Computed values

Palladium incorporated on the magnesium sublattice (PdMg) in cubic MgO in Fm-3m, No. 225 (neutral charge state, spin magnetic moment 2 μ_B) was studied in DFT-PBEsol, where its distance between Pd and its 6 nearest O neighbours equals 2.20 Å and its stretching force constant between palladium and each of its 6 nearest oxygen atoms equals 5.3 eV/Å².